Calculated properties

1. InGaThCl₆ [P3̄1c, #163]: r²SCAN+rVV10 electron occupation of the 5s subshell per indium atom 1.9, normalized first moment of the occupied In 5s projected density of states about the VBM -1.88 eV, electron occupation of the 5p subshell per indium atom 0.7, electron occupation of the 4s subshell per gallium atom 2.0, normalized first moment of the occupied Ga 4s projected density of states about the VBM -2.63 eV, electron occupation of the 4p subshell per gallium atom 0.8
2. NaGe₆As₆ [C2/m, #12]: r2SCAN meta-GGA electron occupation of the 4s subshell per germanium atom 1.4, centroid of the occupied Ge 4s PDOS (EF = 0) -9.99 eV, electron occupation of the 4p subshell per germanium atom 2.5, electron occupation of the 4s subshell per arsenic atom 1.7, centroid of the occupied As 4s PDOS (EF = 0) -11.78 eV, electron occupation of the 4p subshell per arsenic atom 3.5
3. EuPdIn [P-62m]: r2SCAN meta-GGA electron occupation of the 5s subshell per indium atom 1.1, centroid of the occupied In 5s PDOS (EF = 0) -5.57 eV, electron occupation of the 5p subshell per indium atom 1.9, centroid of the occupied In 5p PDOS (EF = 0) -2.25 eV
4. MgCrB₄ [Pbam, #55]: r2SCAN meta-GGA electron occupation of the 3d subshell per chromium atom 5.0, normalized first moment of the occupied Cr 3d projected density of states about the VBM -2.89 eV, electron occupation of the 2p subshell per boron atom 2.7, normalized first moment of the occupied B 2p projected density of states about the VBM -4.50 eV
5. C₁₀H₁₀N₄O₈U [P1̄, #2]: r²SCAN+rVV10 electron occupation of the 6d subshell per uranium atom 1.8, normalized first moment of the occupied U 6d projected density of states about the VBM -3.51 eV, electron occupation of the 5f subshell per uranium atom 2.6, normalized first moment of the occupied U 5f projected density of states about the VBM -1.88 eV, electron occupation of the 2p subshell per carbon atom 2.5, normalized first moment of the occupied C 2p projected density of states about the VBM -5.31 eV
6. YCoSn₃ [I4mm, #107]: r2SCAN meta-GGA electron occupation of the 5p subshell per tin atom 2.7, centroid of the occupied Sn 5p PDOS (EF = 0) -3.44 eV
7. C8H5ClN2O2 [P21/c]: r²SCAN+rVV10 electron occupation of the 2p subshell per nitrogen atom 3.3, normalized first moment of the occupied N 2p projected density of states about the VBM -5.30 eV, electron occupation of the 3p subshell per chlorine atom 5.1, normalized first moment of the occupied Cl 3p projected density of states about the VBM -3.38 eV
8. La₃Ir₂In₃ [C2/m, #12]: r2SCAN meta-GGA electron occupation of the 5d subshell per lanthanum atom 2.1, centroid of the occupied La 5d PDOS (EF = 0) -2.43 eV, electron occupation of the 4f subshell per lanthanum atom 0.2, centroid of the occupied La 4f PDOS (EF = 0) -1.78 eV, electron occupation of the 5d subshell per iridium atom 8.0, centroid of the occupied Ir 5d PDOS (EF = 0) -2.68 eV
9. La₃P₂ [R3̄m, #166]: r²SCAN+rVV10 electron occupation of the 5d subshell per lanthanum atom 2.1, electron occupation of the 4f subshell per lanthanum atom 0.1, centroid of the occupied La 4f PDOS (EF = 0) -1.88 eV, electron occupation of the 3p subshell per phosphorus atom 3.8, centroid of the occupied P 3p PDOS (EF = 0) -2.42 eV
10. C20H17NO2 [P1]: r²SCAN+rVV10 electron occupation of the 2p subshell per carbon atom 2.8, normalized first moment of the occupied C 2p projected density of states about the VBM -5.49 eV, electron occupation of the 1s subshell per hydrogen atom 0.7, normalized first moment of the occupied H 1s projected density of states about the VBM -5.81 eV, electron occupation of the 2p subshell per oxygen atom 4.2, normalized first moment of the occupied O 2p projected density of states about the VBM -5.88 eV
11. Ba₄AgAu₂ [Pnma, #62]: r2SCAN meta-GGA electron occupation of the 5p subshell per barium atom 6.0, centroid of the occupied Ba 5p PDOS (EF = 0) -14.46 eV, electron occupation of the 4d subshell per silver atom 9.9, centroid of the occupied Ag 4d PDOS (EF = 0) -4.85 eV, electron occupation of the 5d subshell per gold atom 9.8, centroid of the occupied Au 5d PDOS (EF = 0) -4.80 eV
12. FeCo₃P₄ [Pm, #6]: r2SCAN meta-GGA electron occupation of the 3d subshell per iron atom 7.1, centroid of the occupied Fe 3d PDOS (EF = 0) -2.42 eV, electron occupation of the 3d subshell per cobalt atom 8.0, centroid of the occupied Co 3d PDOS (EF = 0) -2.75 eV, electron occupation of the 3p subshell per phosphorus atom 3.5, centroid of the occupied P 3p PDOS (EF = 0) -5.52 eV
13. K2Ba2O3 [C2/m]: r²SCAN+rVV10 electron occupation of the 3p subshell per potassium atom 6.0, normalized first moment of the occupied K 3p projected density of states about the VBM -13.29 eV, electron occupation of the 5p subshell per barium atom 5.9, normalized first moment of the occupied Ba 5p projected density of states about the VBM -11.04 eV, electron occupation of the 2p subshell per oxygen atom 5.4, normalized first moment of the occupied O 2p projected density of states about the VBM -0.83 eV
14. Na₂PtH₆ [Fm3̄m, #225]: r2SCAN meta-GGA electron occupation of the 5d subshell per platinum atom 8.8, normalized first moment of the occupied Pt 5d projected density of states about the VBM -2.24 eV, electron occupation of the 1s subshell per hydrogen atom 1.3, normalized first moment of the occupied H 1s projected density of states about the VBM -1.86 eV
15. CoPt3Bi8 [P2/m]: r²SCAN+rVV10 electron occupation of the 3d subshell per cobalt atom 8.0, centroid of the occupied Co 3d PDOS (EF = 0) -1.47 eV, electron occupation of the 5d subshell per platinum atom 9.0, centroid of the occupied Pt 5d PDOS (EF = 0) -3.74 eV, electron occupation of the 6s subshell per bismuth atom 1.8, centroid of the occupied Bi 6s PDOS (EF = 0) -11.14 eV
16. CaYAl [P6₃/mmc, #194]: r2SCAN meta-GGA electron occupation of the 4d subshell per yttrium atom 2.2, centroid of the occupied Y 4d PDOS (EF = 0) -1.33 eV, electron occupation of the 3p subshell per aluminum atom 3.0, centroid of the occupied Al 3p PDOS (EF = 0) -1.34 eV
17. Li₃SrVN₃ [R3̄, #148]: r2SCAN meta-GGA electron occupation of the 3d subshell per vanadium atom 3.4, normalized first moment of the occupied V 3d projected density of states about the VBM -2.01 eV, electron occupation of the 2p subshell per nitrogen atom 4.5, normalized first moment of the occupied N 2p projected density of states about the VBM -1.86 eV
18. Cs₂ReF₇ [C2/c, #15]: r2SCAN meta-GGA electron occupation of the 5p subshell per cesium atom 6.0, normalized first moment of the occupied Cs 5p projected density of states about the VBM -7.29 eV, electron occupation of the 5d subshell per rhenium atom 4.0, normalized first moment of the occupied Re 5d projected density of states about the VBM -4.80 eV, electron occupation of the 2p subshell per fluorine atom 5.6, normalized first moment of the occupied F 2p projected density of states about the VBM -4.67 eV
19. Sn2MoF8 [P-1]: r²SCAN+U+rVV10 electron occupation of the 5s subshell per tin atom 1.7, normalized first moment of the occupied Sn 5s projected density of states about the VBM -3.15 eV, electron occupation of the 5p subshell per tin atom 0.8, normalized first moment of the occupied Sn 5p projected density of states about the VBM -3.75 eV, electron occupation of the 4d subshell per molybdenum atom 3.4, normalized first moment of the occupied Mo 4d projected density of states about the VBM -3.94 eV
20. TaMnFe [Imma, #74]: r2SCAN meta-GGA electron occupation of the 5d subshell per tantalum atom 4.0, centroid of the occupied Ta 5d PDOS (EF = 0) -2.59 eV, electron occupation of the 3d subshell per manganese atom 5.8, centroid of the occupied Mn 3d PDOS (EF = 0) -2.24 eV, electron occupation of the 3d subshell per iron atom 6.8, centroid of the occupied Fe 3d PDOS (EF = 0) -2.51 eV
21. SmPd₂As₂ [I4/mmm, #139]: r2SCAN meta-GGA electron occupation of the 4p subshell per arsenic atom 3.6, centroid of the occupied As 4p PDOS (EF = 0) -4.55 eV
22. InGaSe₃ [Cmc2₁, #36]: r²SCAN+rVV10 electron occupation of the 5s subshell per indium atom 1.0, normalized first moment of the occupied In 5s projected density of states about the VBM -5.60 eV, electron occupation of the 5p subshell per indium atom 1.6, electron occupation of the 4s subshell per gallium atom 1.0, normalized first moment of the occupied Ga 4s projected density of states about the VBM -6.73 eV, electron occupation of the 4p subshell per gallium atom 1.7
23. Ba₂Ca₃Al₅Si₅ [P6̄m2, #187]: r2SCAN meta-GGA electron occupation of the 5p subshell per barium atom 6.0, centroid of the occupied Ba 5p PDOS (EF = 0) -13.84 eV, electron occupation of the 3p subshell per aluminum atom 2.5, centroid of the occupied Al 3p PDOS (EF = 0) -3.35 eV, electron occupation of the 3p subshell per silicon atom 3.5, centroid of the occupied Si 3p PDOS (EF = 0) -2.90 eV
24. TlSn2(PO4)3 [R-3c]: r2SCAN meta-GGA electron occupation of the 5p subshell per tin atom 0.9, normalized first moment of the occupied Sn 5p projected density of states about the VBM -5.97 eV, electron occupation of the 3p subshell per phosphorus atom 1.1, normalized first moment of the occupied P 3p projected density of states about the VBM -5.27 eV, electron occupation of the 2p subshell per oxygen atom 5.1, normalized first moment of the occupied O 2p projected density of states about the VBM -2.90 eV
25. ThCoGa [P6̄2m, #189]: r2SCAN meta-GGA electron occupation of the 6d subshell per thorium atom 2.9, centroid of the occupied Th 6d PDOS (EF = 0) -2.44 eV, electron occupation of the 5f subshell per thorium atom 0.6, centroid of the occupied Th 5f PDOS (EF = 0) -1.34 eV, electron occupation of the 3d subshell per cobalt atom 7.9, centroid of the occupied Co 3d PDOS (EF = 0) -1.44 eV
26. Ga₂(SO₄)(TeO₃)(OH)₂ [P2₁/m, #11]: r²SCAN+rVV10 electron occupation of the 2p subshell per oxygen atom 4.9, normalized first moment of the occupied O 2p projected density of states about the VBM -2.78 eV
27. Ti₃Ag [P4/nmm, #129]: r2SCAN meta-GGA electron occupation of the 3d subshell per titanium atom 2.9, centroid of the occupied Ti 3d PDOS (EF = 0) -1.20 eV, electron occupation of the 4d subshell per silver atom 9.8, centroid of the occupied Ag 4d PDOS (EF = 0) -5.06 eV
28. BaRh₂Si₂ [P2₁/c, #14]: r2SCAN meta-GGA electron occupation of the 5p subshell per barium atom 6.0, centroid of the occupied Ba 5p PDOS (EF = 0) -13.47 eV, electron occupation of the 4d subshell per rhodium atom 8.5, centroid of the occupied Rh 4d PDOS (EF = 0) -3.08 eV, electron occupation of the 3p subshell per silicon atom 2.9, centroid of the occupied Si 3p PDOS (EF = 0) -3.37 eV
29. NbV₂W [Fm3̄m, #225]: r2SCAN meta-GGA electron occupation of the 4d subshell per niobium atom 4.4, centroid of the occupied Nb 4d PDOS (EF = 0) -1.94 eV, electron occupation of the 3d subshell per vanadium atom 3.9, centroid of the occupied V 3d PDOS (EF = 0) -1.39 eV, electron occupation of the 5d subshell per tungsten atom 5.0, centroid of the occupied W 5d PDOS (EF = 0) -2.03 eV
30. CsRb2LaF6 [C2/m]: r2SCAN meta-GGA electron occupation of the 5p subshell per cesium atom 5.9, normalized first moment of the occupied Cs 5p projected density of states about the VBM -4.60 eV, electron occupation of the 4p subshell per rubidium atom 6.0, normalized first moment of the occupied Rb 4p projected density of states about the VBM -7.35 eV, electron occupation of the 5d subshell per lanthanum atom 1.0, normalized first moment of the occupied La 5d projected density of states about the VBM -1.28 eV
31. Ta3SBr4Cl3 [P3m1]: r²SCAN+rVV10 electron occupation of the 3p subshell per chlorine atom 5.2, normalized first moment of the occupied Cl 3p projected density of states about the VBM -5.06 eV
32. HfCo4Sn6 [I-42m]: r2SCAN meta-GGA electron occupation of the 5d subshell per hafnium atom 2.9, centroid of the occupied Hf 5d PDOS (EF = 0) -2.76 eV, electron occupation of the 3d subshell per cobalt atom 8.1, centroid of the occupied Co 3d PDOS (EF = 0) -1.86 eV, electron occupation of the 5s subshell per tin atom 1.4, centroid of the occupied Sn 5s PDOS (EF = 0) -8.03 eV